formula & space group & method & result \\
\hline
CuAl6(PO4)4(OH)8·4H2O & P-1 & r²SCAN+U & formation energy -2.13 eV per atom \\
intermetallic Sc₈Ni₂In & C2/m & r²SCAN & magnetisation 0.15 T; spin polarisation at Fermi level 49 % \\
CsUO3 & Pm-3m & r²SCAN+U & largest spin moment within a sphere 0.96 μB \\
Sc₃RhInAl₂Ge₂ & Amm2 & r²SCAN & states at the Fermi level per eV per atom of its element (Sc 3d) 0.60; states at the Fermi level per eV per atom of its element (Rh 4d) 0.26; states at the Fermi level per eV per atom of its element (In 5s) 0.012; states at the Fermi level per eV per atom of its element (In 5p) 0.19; states at the Fermi level per eV per atom of its element (Al 3p) 0.15; states at the Fermi level per eV per atom of its element (Ge 4s) 0.014 \\